Simulation summary

Within r²SCAN+SOC, a substitutional antimony impurity at the titanium site (SbTi) (site 3 of 3) in Al2Ti5C3 MAX phase (1 in 20) is found to have a density of states within about 0.4 eV of the Fermi energy of 0.351 states/eV per atom.
Within HSE, Fe3Ti2Sc (space group P4/mmm) is found to have a density of states within about 0.4 eV of the Fermi energy of 0.300 states/eV per atom.
Within mBEEF, SnCu3 (space group P63/mmc) is found to have a density of states within about 0.4 eV of the Fermi energy of 0.249 states/eV per atom.
Within HSE, Cu substituting for Pd (site 1 of 4) in Pd9Al2Bi (space group P4/mmm) (1 in 36) is found to have a density of states within about 0.4 eV of the Fermi energy of 0.373 states/eV per atom.
A neutral tungsten antisite on the copper site (WCu) (site 1 of 2) in Cu4Pd5W (space group P4/mmm) (40-atom cell) was studied in GGA-PBEsol, where its density of states within about 0.4 eV of the Fermi energy equals 0.663 states/eV per atom.
A neutral Y interstitial in YCuIn5 (space group P4/mmm) (28-atom cell) was studied in HSEsol, where its density of states within about 0.4 eV of the Fermi energy equals 0.327 states/eV per atom.
Within GGA-PBEsol, a neutral B interstitial in Ca3Ir4Ge4 (space group I-43m) (33-atom cell) is found to have a density of states within about 0.4 eV of the Fermi energy of 0.344 states/eV per atom.
A neutral palladium vacancy (VPd) in AuPdCa (space group C2/m) (36-atom cell) was studied in GGA-PBEsol, where its density of states within about 0.4 eV of the Fermi energy equals 0.369 states/eV per atom.
Within r²SCAN, CoFe6 (space group R-3m) is found to have a density of states within about 0.4 eV of the Fermi energy of 0.585 states/eV per atom, a spin polarisation in the vicinity of the Fermi level of -40.40 % and a largest local magnetic moment (spin contribution) of 2.707 μ_B.
Au substituting for Ru (8-fold site) in NbRu2RhAl2 (space group P4mm) (1 in 8) was studied in mBEEF, where its density of states within about 0.4 eV of the Fermi energy equals 0.452 states/eV per atom.
Al6NbTi (space group P4/mmm) was studied in OFR2, where its density of states within about 0.4 eV of the Fermi energy equals 0.558 states/eV per atom and its energy of mixing ΔE_mix (reference states: TiAl3 and NbAl3, both in space group Pm-3m) equals 0.379 meV/atom.
Within GGA-PBEsol, CsCl-type ZnSc is found to have a density of states within about 0.4 eV of the Fermi energy of 0.866 states/eV per atom.
Within r²SCAN, a substitutional gallium impurity at the nickel site (GaNi) in Ni2HfSi2 (space group I4/mmm) (1 in 10) is found to have a density of states within about 0.4 eV of the Fermi energy of 0.411 states/eV per atom.
Within LDA, a substitutional platinum impurity at the gold site (PtAu) (site 2 of 2) in InAu4Ca5 (space group P4/mmm) (1 in 16) is found to have a density of states within about 0.4 eV of the Fermi energy of 0.565 states/eV per atom.
A neutral Se vacancy (next to 2 Cu) in a sheet of Cu2Sb2Se5 (36-atom cell) was studied in r²SCAN+SOC, where its density of states within about 0.4 eV of the Fermi energy equals 0.468 states/eV per atom.
A substitutional zirconium impurity at the tantalum site (ZrTa) (next to 12 Co and 4 Ta) in Co8NbTa3 (space group P-4m2) (1 in 6) was studied in r²SCAN, where its density of states within about 0.4 eV of the Fermi energy equals 0.998 states/eV per atom, its spin polarisation in the vicinity of the Fermi level equals 1.47 %, its total spin moment ms of the cell equals 23.98 μ_B and its largest local magnetic moment (spin contribution) equals 1.509 μ_B.
Within optPBE-vdW, CsBiN (space group C2/m) is found to have a density of states within about 0.4 eV of the Fermi energy of 0.613 states/eV per atom.
A substitutional strontium impurity at the calcium site (SrCa) in Mg3Ca (space group P63/mmc) (1 in 12) was studied in optB88-vdW, where its density of states within about 0.4 eV of the Fermi energy equals 0.617 states/eV per atom.
Within r²SCAN, a substitutional aluminum impurity at the gallium site (AlGa) (site 2 of 5) in Ga7CuBa2 (space group Cmm2) (1 in 21) (remark: doubtful) is found to have a density of states within about 0.4 eV of the Fermi energy of 0.331 states/eV per atom.
A neutral germanium antisite on the vanadium site (Ge_V) (site 2 of 3) in V3TiC2Ge2 (space group P3m1) (32-atom cell) was studied in HISS, where its density of states within about 0.4 eV of the Fermi energy equals 0.409 states/eV per atom.
Cu substituting for Ag (3-fold site) in Ag5Bi2O6 (space group P-31m) (1 in 15) was studied in vdW-DF2, where its density of states within about 0.4 eV of the Fermi energy equals 0.335 states/eV per atom, its total spin moment ms of the cell equals 0.002 μ_B and its largest local magnetic moment (spin contribution) equals 0.001 μ_B.
A neutral Mo vacancy (next to 8 Mo) in TaMo2 (space group P4/mmm) (24-atom cell) was studied in HSE, where its density of states within about 0.4 eV of the Fermi energy equals 0.542 states/eV per atom.
A neutral aluminum antisite on the titanium site (AlTi) in Al3Ti2Hf2 (space group Cmmm) (28-atom cell) was studied in mBEEF, where its density of states within about 0.4 eV of the Fermi energy equals 0.611 states/eV per atom.
TiWNi2Si2 (space group P21/m) was studied in HISS, where its density of states within about 0.4 eV of the Fermi energy equals 0.366 states/eV per atom.